Calculated properties

Task: estimate the RPBE//rev-vdW-DF2 result for BF* → B* + F* on Ir(100).
Answer: activation energy (Ea) relative to the adsorbed reactant state 1.99 eV

Task: estimate the RPBE//rev-vdW-DF2 result for the reaction H2O2* → OOH* + H* on Rh(111) precovered with 6.0 Cl per nm² (1.01 nm² cell) (remark: an adsorbed state may be short-lived).
Answer: activation energy (Ea) relative to the adsorbed reactant state 0.85 eV and Ea,rev (from separately adsorbed products) 0.34 eV